When C₁₀H₈N₂O₂S (space group P1̄) is calculated with DFT-HSE06, the calculated band-gap energy is 3.66 eV.